First-principles data

Q: What does r2SCAN+rVV10 give for a surface O atom (bonded to H and 3 La, and to Zr of the adsorbate; donating an H bond to O; 0.1 Å below the adsorbate-free surface's top heavy atom) beside the adsorbed product of the step O-Zr(NMe2)3* + H2O → O-Zr(NMe2)2(OH)* + HNMe2 (earlier: Zr(NMe2)4 binds at O-H and loses NMe2 as HNMe2) on hydroxylated hexagonal La2O3(0001) surface at a coverage of 10.0 OH nm⁻² (surface coverage 0.83 nm⁻²) (remark: one of several forms of this termination; the surface is metastable, as it has a lower form; the product may have lower forms)?
A: The d_O-H is 0.97 Å, the length of the shortest oxygen–lanthanum bond is 2.69 Å, the longest O–La bond length is 3.02 Å, the d(O–Zr_ads) is 2.39 Å and the r(H···O) as hydrogen-bond donor is 1.97 Å.